Simulation summary

| compound | space group | functional | remark | D_calc [g/cc] | experiment |
|---|---|---|---|---|---|
| C₄H₈AgBF₄S₂ | P1̄ | r²SCAN+rVV10 | - | 2.43 | - |
| RbCa(NH₂)₃ | C2/c | r2SCAN | - | 2.23 | - |
| YCuSnSe₂S | Cmcm | r2SCAN | - | 5.65 | - |
| Ba3BiPd2O9 | C2/c | r2SCAN | - | 7.36 | - |
| FeHf₂F₁₁ | Ibam | r²SCAN+U | - | 5.52 | - |
| Mg₃PN | R3̄c | r2SCAN | - | 2.72 | - |
| Sr2ZnNbO6 | C2/m | r2SCAN | - | 5.68 | - |
| Ca2NiZn4Ga3 | P-4m2 | r2SCAN | - | 5.58 | - |
| ZrOF2 | Pca21 | r²SCAN+rVV10 | elastically unstable | 4.92 | - |
| CaCrF5 | Immm | r²SCAN+U | - | 3.06 | - |
| CdBi₂ | Pnnm | r²SCAN+rVV10 | elastically unstable | 9.63 | - |
| cubic Laves phase PuRu₂ | - | r2SCAN | - | 13.9 | density 14.06 g/cm³ (Cu2Mg type, from X-ray cell) |
| LaY2Pd2 | P4/mbm | r2SCAN | elastically unstable | 7.04 | - |
| La₂B₃C₂ | Cmmm | r2SCAN | - | 5.63 | - |
| GdPb₃ | Pm3̄m | r2SCAN | - | 11.2 | - |
| Y₃BC₃ | P4/mmm | r2SCAN | elastically unstable | 4.87 | - |